Within HISS, an O vacancy in amorphous In-Ga oxide (In:Ga = 1:1) (remark: a learned potential made the glass; not checked against measurements) is found to have a sample-to-sample standard deviation of the +2/0 charge-state transition level, between the ground-state sites of each charge of 0.16 eV.
H interstitial in amorphous In-Ti-O (In:Ti = 5:1) was studied in HSE06 hybrid DFT (remark: a learned potential made the glass; not checked against measurements; the RPA puts such levels lower in energy; single trapped electrons weren't searched, and may be lower in hybrids), where its between-sample standard deviation of the +1/-1 thermodynamic transition level, with each charge state at its energetically most favorable site and the -1 state restricted to the hydride equals 0.12 eV and its sample-to-sample standard deviation of the +1/-1 charge-state transition level, between the ground-state sites of each charge equals 0.04 eV.
Within DD-PBE0, an O vacancy in amorphous In-Ga-Zn oxide (In:Ga:Zn = 2:1:2) (remark: a learned potential made the glass; not checked against measurements) is found to have a sample-to-sample standard deviation of the +2/0 charge-state transition level, between the ground-state sites of each charge of 0.17 eV.